crystal & case & functional & remark & static dielectric constant perpendicular to c at fixed strain & κ_33 (static, fixed strain) \\
\hline
wurtzite-type AlN with strontium substituted on 12.5% and tin on 12.5% of the cation sites & stress-free, Al₃₆Sr₆Sn₆N₄₈ SQS supercell, one configuration & DFT (PBEsol) & - & 10.34 & 11.54 \\
wurtzite-type AlN with calcium substituted on 8.33% and silicon on 8.33% of the cation sites & (0001) growth plane, -1% biaxial strain, disorder represented by a single quasi-random Al₄₀Ca₄Si₄N₄₈ supercell & DFT (r2SCAN) & not checked against measurements & 8.24 & 9.81 \\